The N_i defect in Nb [Im-3m, cubic] (108-site supercell) was studied in r2SCAN meta-GGA, where its greatest principal value of the double-force tensor equals 12.3 eV.